Simulation summary

formula  case  functional  remark  mean energy of the second-lowest Sb p level in the valence band (above the valence band edge) [eV]  bottom of the second-lowest Sb p level in the valence band (above the valence band edge) [eV]  top of the second-lowest Sb p level in the valence band (above the valence band edge) [eV]  filling of the second-lowest Sb p level in the valence band [%]  share on Sb of the second-lowest Sb p level in the valence band [%]
CdTe:Sb (F-43m, N_Sb = 9.0×10²⁰ cm⁻³, 6.25% of Te sites)  non-SOC calculation, ordered array of charge-neutral dopants, undoped r2SCAN+rVV10 cell parameters  HSE06 on r²SCAN geometries  not checked against measurements  -0.310  -0.330  -0.260  77  26